DFT (PBEsol) gives the B20 AlPt(001) surface in P213 (slab thickness = 9.7 Å) a surface energy σ of 1.6 J/m2.